According to PBEsol, the (100) surface plane of D022 niobium trialuminide (slab thickness = 9.6 Å) has a surface energy of 2.20 J/m². At the r²SCAN level, the (100) surface of ScHfTi2Sb2 in I4mm (3.9 Å film) shows a surface energy of 1.63 J/m². According to r²SCAN+SOC, the (010) surface plane of ordered Hf$_{0.5}$Zr$_{1.5}$N in Amm2 (slab thickness = 11.4 Å) (remark: doubtful: it includes the strain energy of another functional's geometry) has a surface energy of 2.23 J/m². According to N12, the (001) surface plane of Y$_2$CoAl$_4$Ge$_2$ in I4/mmm (slab thickness = 9.7 Å) has a surface energy of 1.18 J/m². At the PBEsol level, the (11$\bar{2}$0) surface plane of Hf$_2$ZnN in R$\bar{3}$m (slab thickness = 8.0 Å) shows a surface energy of 2.21 J/m². According to PET-OMat-S (machine-learned potential), the (11$\bar{2}$0) surface plane of Au$_3$Ag$_3$In$_2$ in P3m1 (slab thickness = 5.9 Å) has a surface energy of 0.50 J/m². According to HISS, the (001) surface plane of HfPd$_8$Al$_2$ in Immm (slab thickness = 12.2 Å) (remark: doubtful: it includes the strain energy of another functional's geometry) has a surface energy of 1.50 J/m². At the GAM level, the (010) surface plane of Hf$_5$ZrRu$_6$ in Cmmm (slab thickness = 20.5 Å) (remark: doubtful: it includes the strain energy of another functional's geometry) shows a surface energy of 2.74 J/m². According to SOGGA, the (001) surface plane of Mg$_5$In$_2$Sn$_2$ in C2/m (slab thickness = 12.4 Å) (remark: doubtful: it includes the strain energy of another functional's geometry) has a surface energy of 0.70 J/m². According to r²SCAN, the (001) surface plane of CsAgCl$_2$ in Cmcm (slab thickness = 5.5 Å) has a surface energy of 0.17 J/m². According to N12, the (11$\bar{2}$0) surface plane of Pd$_2$AgCuIn in R3m (slab thickness = 7.2 Å) (remark: doubtful: it includes the strain energy of another functional's geometry) has a surface energy of 0.99 J/m². At the PBEsol level, the (110) surface plane of MgHfPtZn in F$\bar{4}$3m (slab thickness = 9.1 Å) shows a surface energy of 1.60 J/m². According to HISS, the (110) surface of Sc5Bi4Se in I4/mmm (11.7 Å film) (remark: doubtful: it includes the strain energy of another functional's geometry) has a surface energy of 0.42 J/m². According to LDA+U, the (110) surface plane of β-cobalt pyrophosphate (slab thickness = 5.0 Å) (remark: doubtful: it includes the strain energy of another functional's geometry) has a surface energy of 1.01 J/m². At the LDA level, the (110) surface of La3CuO6 in P2/m (9.5 Å film) (remark: doubtful: it includes the strain energy of another functional's geometry) shows a surface energy of 0.92 J/m². According to vdW-DF-cx, the (100) surface plane of BaMgAg in P4/nmm (slab thickness = 11.7 Å) (remark: doubtful: it includes the strain energy of another functional's geometry) has a surface energy of 0.65 J/m². At the r²SCAN+SOC level, the (010) surface plane of WPt$_5$ in Cmmm (slab thickness = 5.9 Å) (remark: doubtful: it includes the strain energy of another functional's geometry) shows a surface energy of 1.81 J/m². According to r²SCAN+D3(BJ), the (001) surface plane of RbBeF$_3$ in P2$_1$2$_1$2$_1$ (slab thickness = 18.8 Å) has a surface energy of 0.23 J/m². At the MACE-MPA-0+D3(BJ) (machine-learned potential) level, the (110) surface plane of Ga$_2$GeS in I$\bar{4}$2d (slab thickness = 15.8 Å) shows a surface energy of 0.70 J/m². According to PBEsol, the (010) surface of HfMoSb4 in Cm (5.4 Å film) has a surface energy of 1.35 J/m². According to MS-B86bl, the (110) surface plane of AuNiSb in F$\bar{4}$3m (slab thickness = 6.4 Å) (remark: doubtful: it includes the strain energy of another functional's geometry) has a surface energy of 0.91 J/m². According to PBEsol, the (100) surface plane of Ba$_2$Ca$_2$SbBiS in I4mm (slab thickness = 13.0 Å) has a surface energy of 0.65 J/m². At the MACE-MPA-0 (machine-learned potential) level, the (100) surface plane of Hf$_2$Ga$_5$ in P4/mbm (slab thickness = 14.0 Å) shows a surface energy of 1.30 J/m². At the PBEsol level, the (010) surface plane of AgHgSI in P2$_1$2$_1$2$_1$ (slab thickness = 7.6 Å) shows a surface energy of 0.12 J/m². According to HSE06, the (100) surface of Sr4Sb2N in I4/mmm (7.5 Å film) (remark: doubtful: it includes the strain energy of another functional's geometry) has a surface energy of 0.64 J/m². According to HSE12, the (001) surface plane of TaGe in P2$_1$3 (slab thickness = 10.2 Å) (remark: doubtful: it includes the strain energy of another functional's geometry) has a surface energy of 2.15 J/m². According to PBEsol, the (100) surface of NiCu in Pnma (7.0 Å film) has a surface energy of 2.27 J/m². At the PET-OMAD-S (machine-learned potential) level, the (10$\bar{1}$0) surface plane of La$_2$Ir in P$\bar{3}$m1 (slab thickness = 3.6 Å) shows a surface energy of 1.03 J/m². At the HSE06 level, the (110) surface plane of CoPt$_2$Cu in P4/mmm (slab thickness = 7.6 Å) (remark: doubtful: it includes the strain energy of another functional's geometry) shows a surface energy of 1.80 J/m². At the r²SCAN+rVV10 level, the (11$\bar{2}$0) surface plane of CoCu$_3$In$_6$ in P3m1 (slab thickness = 8.9 Å) (remark: doubtful: it includes the strain energy of another functional's geometry) shows a surface energy of 0.98 J/m². According to r²SCAN+rVV10, the (100) surface plane of YCoGe$_2$ in Cmcm (slab thickness = 10.2 Å) has a surface energy of 1.69 J/m². According to PBEsol, the (110) surface of Li2CaBr4 in C2/m (8.1 Å film) has a surface energy of 0.23 J/m².